Simulation summary

fcc Cu(100) roughened by a two-layer-high mound of about one monolayer of its own atoms, surface cell area 102 Å² / r2SCAN (remark: not checked against measurements) / k∥-conserving fraction of electron reflection: 0.26 / interband reflection fraction for electrons: 0.00
the reaction 1/2 [Cu(iPr-amd)]2(g) + 3 Al(CH3)3(g) → CuAl2(s) + Al(iPr-amd)(CH3)2(g) + 7/4 C2H4(g) + 7/2 CH4(g), iPr-amd: N,N'-diisopropylacetamidinate / ωB97M-V with measured sublimation enthalpies and rev-vdW-DF2's formation energy of the solid (remark: this method missed its lab check) / reaction enthalpy at 298 K: -2.63 eV
the gas-phase dissociation CHF=CH → C2H2 + F, parent molecule: 2-fluorovinyl radical / r²SCAN-D4//ωB97X-D3(BJ) (remark: not checked against measurements) / dissociation energy at 0 K: 2.30 eV
the gas-phase dissociative ionization e⁻ + SiF3(NH2) → SiF3⁺ + NH2 + 2 e⁻ / r²SCAN-D4//ωB97X-D3(BJ) (remark: not checked against measurements) / thermochemical threshold at 0 K: 14.04 eV